* V2SiO4 in Fd-3m: r2SCAN+U shear modulus μ 109 GPa, modulus of elasticity 278 GPa
* BaKI3 in R3c, No. 161: AFQMC on cohesion (with the RPA's size correction) cohesive energy from auxiliary-field quantum Monte Carlo 3.303 eV/atom, proportion of the cohesion energy arising from correlation effects 25 %
* PtGeS in Pca21: r2SCAN+rVV10 volume 16.9 Å3/atom
* AlHS in Pnnm, No. 58: r2SCAN+rVV10 formation energy -0.69 eV/atom
* In4SbAs3 in P-43m: r2SCAN+rVV10 magnetic moment 0.00 Bohr magnetons per atom
* Mg3PN in Pm-3m, No. 221: DFT-r2SCAN formation energy -0.88 eV/atom
* LiScSe2 in R-3m: DFT-r2SCAN volume 20.6 Å3/atom
* beta-Si3N4 in P63/m, No. 176: diffusion Monte Carlo on cohesion (with LDA's fixed nodes, against r2SCAN) ΔE_coh (DMC − DFT) 0.09 eV/atom
* Cd3Te2S in Imm2: r2SCAN+rVV10 B_0 48 GPa
* PtCrO4 in Cmmm: r2SCAN+U volumetric mass density 8.39 g cm⁻³, energy above the lowest-energy combination of other phases 5 meV atom⁻¹, D(E_F) 0.36 per eV per atom
* Rb3CO3F in R-3c, No. 167: DFT-HSE06 calculated smallest direct band-gap energy E_g,dir 5.39 eV
* Ni4Cu3NaO12 in Im-3, No. 204, (110) surface: DFT-r2SCAN surface energy σ 1.13 J m⁻²
* Be4RuNb in F-43m, No. 216: DFT-r2SCAN B_0 197 GPa
* Ca3NBr3 in P21/m, No. 11, (10-2) surface: r2SCAN+rVV10 surface energy σ 0.34 J m⁻²
* A-site-ordered perovskite Cr4Cu3YO12: DFT-r2SCAN volumetric mass density 5.94 g cm⁻³, energy above the lowest-energy combination of other phases -8 meV atom⁻¹, E_coh 5.22 eV/atom
* TaYN2 in Pnma, No. 62, (111) surface: DFT-r2SCAN surface energy σ 1.77 J m⁻²
* ZnNa2Si2O6 in Fdd2, No. 43, (011) surface: DFT-r2SCAN surface energy σ 1.22 J m⁻²
* In3AuZr4 in P4/mmm, No. 123: DFT-r2SCAN volume 21.3 Å3/atom
* Fe2ReAl in Fm-3m: r2SCAN with spin-orbit coupling, self-consistent magnetic anisotropy energy density K calculated self-consistently with r²SCAN -11.63 MJ/m³, self-consistent r2SCAN magnetic anisotropy energy per magnetic atom -1.855 meV
* CdPb3Se4 in Pm-3m, No. 221: r2SCAN+rVV10 shear modulus μ 29.3 GPa, modulus of elasticity 75 GPa
* PdNi2Th2 in P4/mbm, No. 127: derived from the RPA on the volume (on r2SCAN's orbitals) thorium mass per unit volume (RPA) 7.71 g cm⁻³
* Na3Ca4(PO4)3(TeO3) in P63: DFT-r2SCAN formation energy -2.73 eV/atom
* Ruddlesden–Popper V2Sr3O7 in I4/mmm, No. 139: r2SCAN+U relative volume change on filling with lithium 17.9 %, V_avg for Li intercalation 0.46 V, decomposition energy after filling with lithium (negative if stable) 103 meV atom⁻¹, moles of Li atoms taken up per mole of host formula units 2, average binding energy of interstitial Li 0.46 eV
* Mg2BO3F in Pnma, No. 62: DFT-HSE06 calculated electronic band gap 6.60 eV
* Sn3BaS4 in Pm, No. 6: r2SCAN+rVV10 volume 26.4 Å3/atom
* CoMgF6 in C2/m, No. 12: r2SCAN+U formation energy -2.51 eV/atom
* PdSrLi3 in P21/m, No. 11, (100) surface: DFT-r2SCAN surface energy σ 0.44 J m⁻²
* Mn4Co3 in R-3, (11-20) surface: DFT-r2SCAN surface energy σ 2.49 J m⁻²
* Li2SiS3 in Cmc21, No. 36: DFT-r2SCAN formation energy -1.21 eV/atom
* CaCuBi in F-43m: DFT-r2SCAN shear modulus μ 34 GPa, modulus of elasticity 83 GPa
* Ni3Ca in R-3m, No. 166, (01-12) surface: DFT-r2SCAN surface energy σ 1.51 J m⁻²
* GeSi7 in P-43m, No. 215: DFT-r2SCAN volume 20.4 Å3/atom